- ZnCdSe4 in P21/c: BLYP mean electron mass 0.36 m_e
- CsBaBi in P4/nmm, No. 129, at 3 gigapascals: DFT (LDA) mean electron mass 0.21 m_e
- CaS2C2O6F6 in R-3, +2.4% biaxial strain in the (0001) plane: r2SCAN+D3(BJ) mean electron mass 0.86 m_e
- tetragonal SrHfO<sub>3</sub> in I4/mcm, No. 140, +1.5% uniaxial strain parallel to [110]: hybrid DFT (HSE06) mean electron mass 0.58 m_e